Simulation summary

* Ag2Al2TeS3 [C2]: HSE06 hybrid DFT net spin moment 0.00 μ_B/atom
* Cu3SbTe4 [I-42m], neutral Cu vacancy: r2SCAN+rVV10 vacancy-induced change in total magnetic moment 0.00 μB
* monoclinic Ni3PtSi4 [Pm]: r2SCAN meta-GGA net spin moment 0.00 μ_B/atom
* trigonal Sn2Sb2Te4S [P-3m1]: r2SCAN meta-GGA ΔEf -0.21 eV per atom
* BaNi5Ge3 [Cmcm]: r2SCAN meta-GGA V/N 15.5 Å^3/atom
* tetragonal MgTiPt2 [P4/mmm]: r2SCAN meta-GGA mass density 12.41 g/cm3, ΔE vs. competing phases -12 meV per atom, cohesive energy Ec 5.41 eV per atom, D(EF) 0.36 per eV per atom
* triclinic Sb7(PF6)F34 [P-1]: HSE06 hybrid DFT calculated band gap including spin-orbit coupling 5.89 eV
* monoclinic La3AuSi3 [C2/m]: r2SCAN meta-GGA mass density 6.64 g/cm3, ΔE vs. competing phases -14 meV per atom, cohesive energy Ec 5.05 eV per atom, D(EF) 0.50 per eV per atom
* (10-14)-oriented rhombohedral Sc2BiSe surface [R-3m]: r2SCAN meta-GGA (remark: on (10−14), N next to Sc, H to Bi and Sc) r2SCAN activation energy for dissociation of adsorbed NH3 1.76 eV, activation barrier Ea for dissociative adsorption of NH3(g) calculated with the r2SCAN functional 0.71 eV, energy of the NH3 dissociation transition state with the r2SCAN functional 0.714 eV
* tetragonal SrInAlTe4 [P4/nbm]: HSE06 hybrid DFT calculated energy band gap 1.48 eV
* Ru7B3 [P63mc], (10-10) surface: DFT (PBEsol) work function φ 4.87 eV
* triclinic Zn6VO4(PO4)3 [P1], Li_{Zn} defect: the study of a defect (r2SCAN, along one configuration coordinate) defect Huang-Rhys factor S 14.2, room-temperature linewidth of the acceptor emission band 0.80 eV